Simulation summary

A 2D sheet of ScSbSe2Te (biaxially strained in plane by +2%) was studied in HSE06 (remark: doubtful), where its electron affinity equals 4.06 eV.